- ordered Sn0.25Si0.75 [No. 160], (11-20) surface, 10.2 Å film, hydrogen-capped: hybrid DFT (HSE06) electron affinity 3.4 eV
- B2NP [R3m], (11-20) surface, 5.8 Å film: DFT (PBEsol) electron affinity 4.3 eV